Calculated properties

At the DFT (PBEsol) level, Ge substituting for Al (next to 9 Al and 5 Ru) in Ru2Al3 (I4/mmm) (1 in 15) shows a mean density of states in a window of roughly ±0.4 eV centred on EF of 0.298 states/eV per atom. At the DFT (PBEsol) level, a neutral vacancy on the Al sublattice (site 3 of 3) in D023 zirconium trialuminide (I4/mmm) (40 atoms per supercell) shows a mean density of states in a window of roughly ±0.4 eV centred on EF of 0.303 states/eV per atom. According to DFT (PBE), a neutral Pt-on-Mn antisite in PtMn (P4/mmm) (32-atom cell) has a mean density of states in a window of roughly ±0.4 eV centred on EF of 0.544 states/eV per atom, a near-EF spin polarization of 1.35 %, a net magnetic moment of the simulation cell (spin only) of 3.353 μB and a maximum local spin moment of 3.669 μB. At the DFT (PBEsol) level, Ag substituting for Li (site 1 of 2) in Li6CuAl (P-6m2) (5.56% Ag) shows a mean density of states in a window of roughly ±0.4 eV centred on EF of 0.366 states/eV per atom. At the DFT (PBEsol) level, the zirconium cobalt nickel silicide Zr3Co2Ni2Si5 (Pmm2) shows a mean density of states in a window of roughly ±0.4 eV centred on EF of 0.391 states/eV per atom. At the DFT (PBEsol) level, Ga2InAsSb2 (P3m1) shows a mean density of states in a window of roughly ±0.4 eV centred on EF of 0.094 states/eV per atom. According to AM05+U, NaCl-type holmium nitride (remark: not the ground state) has a mean density of states in a window of roughly ±0.4 eV centred on EF of 0.040 states/eV per atom, a near-EF spin polarization of 48.39 % and a maximum local spin moment of 3.955 μB. As measured, it has an ordered moment of 8.9 μB (rock salt, for Ho). At the DFT (PBEsol) level, RhTe2 (Pa-3) shows a mean density of states in a window of roughly ±0.4 eV centred on EF of 0.620 states/eV per atom. According to DFT-LDA, the cobalt tungsten phosphide CoWP (Pnma) has a mean density of states in a window of roughly ±0.4 eV centred on EF of 0.640 states/eV per atom. At the DFT (PBEsol) level, Cl incorporated on the C sublattice in C2N3Nb5 (P-6m2) (1-in-8 replacement) shows a mean density of states in a window of roughly ±0.4 eV centred on EF of 0.341 states/eV per atom. According to DFT (PBEsol), neutral antisite Ni on the Ti sublattice (site 2 of 2) in titanium cobalt nickel silicide Ti2CoNiSi2 (Pmn2_1) (24 atoms per supercell) (remark: doubtful: the average over energy may be far from the value at the Fermi level itself, and can even change the other way) has a mean density of states in a window of roughly ±0.4 eV centred on EF of 0.787 states/eV per atom. At the DFT (PBEsol) level, orthorhombic NiGe (Pnma) shows a mean density of states in a window of roughly ±0.4 eV centred on EF of 0.315 states/eV per atom. At the DFT (PBEsol) level, Li incorporated on the Cu sublattice in L12-ordered Au3Cu (1-in-8 replacement) shows a mean density of states in a window of roughly ±0.4 eV centred on EF of 0.295 states/eV per atom. At the DFT (PBEsol) level, Bi incorporated on the Ge sublattice (7-fold site) in platinum germanide Pt3Ge2 (Cmcm) (Bi doping level: 12.5%) shows a mean density of states in a window of roughly ±0.4 eV centred on EF of 0.374 states/eV per atom. At the r2SCAN meta-GGA level, neutral antisite Al on the Pt sublattice in fluorite-type platinum dialuminide (Fm-3m) (48 atoms per supercell) shows a mean density of states in a window of roughly ±0.4 eV centred on EF of 0.354 states/eV per atom. At the BLYP level, Zn incorporated on the Al sublattice (site 3 of 3) in Al3GaN3P (P3m1) (Zn doping level: 16.7%) shows a mean density of states in a window of roughly ±0.4 eV centred on EF of 0.092 states/eV per atom. According to DFT (PBEsol), the Mg-Y-Tl compound MgYTl (P-62m) has a mean density of states in a window of roughly ±0.4 eV centred on EF of 0.338 states/eV per atom. At the r2SCAN meta-GGA level, In substituting for Al (site 1 of 4) in Mo3Al8 (C2/m) (1 in 24) shows a mean density of states in a window of roughly ±0.4 eV centred on EF of 0.177 states/eV per atom. According to r2SCAN+D3(BJ), a neutral interstitial O atom in BPTa2 (R-3m) (28 atoms per supercell) has a mean density of states in a window of roughly ±0.4 eV centred on EF of 0.329 states/eV per atom. According to GFN1-xTB (tight binding), Si4Ge3C (P-42m) (under -3% of biaxial strain in the (001) plane) has a mean density of states in a window of roughly ±0.4 eV centred on EF of 0.237 states/eV per atom. According to PBE+D3(BJ), Bi incorporated on the Sn sublattice (site 2 of 2) in titanium tin niobium sulfide TiSn2NbS8 (P3m1) (1-in-6 replacement) has a mean density of states in a window of roughly ±0.4 eV centred on EF of 0.312 states/eV per atom. According to DFT (PBE), a neutral In-on-Au antisite in Au2CuIn (P4/mmm) (under +1% of biaxial strain in the (001) plane, 32-atom cell) has a mean density of states in a window of roughly ±0.4 eV centred on EF of 0.300 states/eV per atom. According to rev-vdW-DF2, MoSSe3Ta (P3m1) (remark: doubtful) has a mean density of states in a window of roughly ±0.4 eV centred on EF of 0.381 states/eV per atom. At the DFT (PBE) level, a neutral vacancy on the Ge sublattice (site 3 of 4) in ordered Sn0.375Si0.125Ge0.5 (P3m1) (32 atoms per supercell) shows a mean density of states in a window of roughly ±0.4 eV centred on EF of 0.216 states/eV per atom.